Calculated properties

α-cristobalite SiO2(101) with 2.4 OSiMe3 and 2.4 OH per nm², C atom (in C5H8O2; bonded to 3 H and C; one of 2 alike) of reacted acetylacetone (enol) (turned into C6H11O2 (with CH3 from the slab, on Si)), coverage 0.61 per nm² by HSE06 ΔSCF on r²SCAN+rVV10 geometries (remark: not checked against measurements; one of several forms of this termination; other products may be lower) → ΔBE(C 1s) relative to the C bonded to 3 H and C in gaseous acacH, average of 2 such atoms -1.69 eV
adsorbate-free Al(111), C atom (in C6H5CoO; bonded to O and Co) of the adsorbed product of the step CoCp(CO)2 → Co(C5H5)(CO)* + CO*, coverage 0.91 per nm² by r²SCAN ΔSCF on r²SCAN+rVV10 geometries (remark: not checked against measurements; the product may have lower forms) → C 1s binding energy plus the adsorbate-free surface's work function, minus the 1s binding energy of C bonded to O and Co in gas-phase CoCp(CO)2 -2.38 eV, initial-state part of the C 1s shift (relative to C bonded to O and Co in gaseous CoCp(CO)2, after adding the adsorbate-free surface's work function) 0.55 eV, final-state (screening) part of the C 1s shift (relative to C bonded to O and Co in gaseous CoCp(CO)2, after adding the adsorbate-free surface's work function) -2.93 eV
bare (0001) face of beta-Si3N4, C atom (bonded to O and Co, and to N of the surface; one of 2 alike) of intact adsorbed dicobalt hexacarbonyl tert-butylacetylene, coverage 0.67 per nm² by HSE06 ΔSCF on r²SCAN+rVV10 geometries (remark: not checked against measurements; the surface is metastable, as it has a lower form; partly dissociated, with a bond stretched by over 18%; at best metastable, as a reacted form is lower; a bond of the surface opens; less sure, as electrons probably drifted into a level that the hole pulls down) → core-level C 1s binding-energy shift (relative to C bonded to O and Co in gaseous CCTBA, a mean over 6 such atoms) -1.28 eV
clean m-HfO2(-111), C atom (in C3H5O2; bonded to 2 O and C) of reacted EtCOOH (split into C3H5O2 (on Hf) and H (on O)), coverage 0.76 per nm² by r²SCAN ΔSCF on r²SCAN+rVV10 geometries (remark: not checked against measurements; other products may be lower; less sure, as electrons probably drifted into a level that the hole pulls down) → C 1s chemical shift relative to C bonded to 2 O and C in gas-phase EtCOOH -1.13 eV, final-state (screening) part of the C 1s shift (relative to C bonded to 2 O and C in gaseous EtCOOH) -1.91 eV
F-terminated amorphous Al2O3 (7.2 F nm⁻²), C atom (in CF; bonded to F, and to O and Al of the surface) of reacted CF2 (split into CF (on Al and O) and F (on Al)), coverage 0.90 per nm² by HSE06 ΔSCF on r²SCAN+rVV10 geometries (remark: not checked against measurements; one small patch, and a learned potential made the glass; the surface is metastable, as it has a lower form; other products may be lower; less sure, as electrons probably drifted into a level that the hole pulls down) → shift in C 1s core ionisation energy relative to carbon attached to 2 F in CF2 gas -2.31 eV
SiO2 on 4H-SiC(1-100), C atom (bonded to 4 Si at 1.86 to 1.95 Å; 3.1 Å from the defect's centre; 3.7 Å into the 4H-SiC from the interface) at a C vacancy (charge +2; 5.6 Å into the 4H-SiC from the interface) in a stack by PBEsol ΔSCF on HSE06 geometries (remark: atoms' shifts narrowly missed their lab check; one small model of the interface) → shift in the carbon 1s core-electron binding energy from its mean inside the pristine 4H-SiC 0.90 eV, ΔE_init(C 1s) relative to the mean binding energy inside defect-free 4H-SiC 1.04 eV, screening contribution to the C 1s binding-energy shift, referenced to the average peak position inside the 4H-SiC without the defect -0.14 eV
bare C54-TiSi2(001), C atom (bonded to 3 H, and to Si of the surface) of intact adsorbed CH3, coverage 0.64 per nm² by RPBE ΔSCF on r²SCAN+rVV10 geometries (remark: not checked against measurements; the thin slab distorts; the surface is metastable, as it has a lower form) → shift in C 1s core ionisation energy (binding energy plus adsorbate-free surface work function) relative to carbon attached to 4 H in CH4 gas -2.86 eV
(001)-oriented anatase TiO2 after surface hydroxylation (4.7 × 10¹⁴ terminal OH groups/cm²), C atom (bonded to 3 H and N; 5.4 Å above the adsorbate-free surface's top heavy atom; one of 4 alike) of intact adsorbed HfCp(NMe2)3, coverage 0.78 per nm² by HSE06 ΔSCF on r²SCAN+rVV10 geometries (remark: not checked against measurements; the real surface's full reconstruction is left out; at best metastable, as a reacted form is lower) → BE(C 1s) − BE(C 1s of C bound to 3 H and one N in gas-phase HfCp(NMe2)3) 0.52 eV
bare Co(0001), C atom (in C4H9S; bonded to 2 H and 2 C; one of 2 alike) of reacted BuSH (split into C4H9S (on Co) and H (on Co)), coverage 1.19 per nm² by PBEsol ΔSCF on r²SCAN+rVV10 geometries (remark: not checked against measurements; other products may be lower; the hole is probably overscreened in this small cell) → core-level C 1s binding-energy shift (relative to C bonded to 2 H and 2 C in gaseous BuSH, the lower in binding energy of 2 such, after adding the adsorbate-free surface's work function) -1.04 eV
adsorbate-free Ru(0001), C atom (bonded to 2 H and 2 C; one of 2 alike) of intact adsorbed (benzene)(1,3-cyclohexadiene)ruthenium, coverage 0.99 per nm² by PBEsol ΔSCF on r²SCAN+rVV10 geometries (remark: not checked against measurements; partly dissociated, with a bond stretched by over 18%; the hole is probably overscreened in this small cell; a charge-transfer final state, so the main line may lie higher) → core-level C 1s binding-energy shift (relative to C bonded to 2 H and 2 C in gaseous Ru(C6H6)(chd), after adding the adsorbate-free surface's work function) 0.33 eV
Ir(111) with a quarter monolayer of O adsorbed at fcc hollows in a (2×2) pattern, C atom (bonded to 3 H and C; C-C 1.52 Å; one of 2 alike) of intact adsorbed tBuNH2, coverage 0.98 per nm² by PBEsol ΔSCF on r²SCAN+rVV10 geometries (remark: not checked against measurements) → core-level C 1s binding-energy shift (relative to C bonded to 3 H and C in gaseous tBuNH2, after adding the adsorbate-free surface's work function) -0.35 eV
hydroxylated wurtzite ZnO(0001), with 5.6 bridging OH per nm², C atom (bonded to 2 H, C and S) of intact adsorbed EtSH, coverage 0.92 per nm² by PBEsol ΔSCF on r²SCAN+rVV10 geometries (remark: not checked against measurements; the slab has an unscreened polarization field; at best metastable, as a reacted form is lower; a bond of the surface opens) → core-level C 1s binding-energy shift relative to C bonded to 2 H, C and S in gaseous EtSH -2.22 eV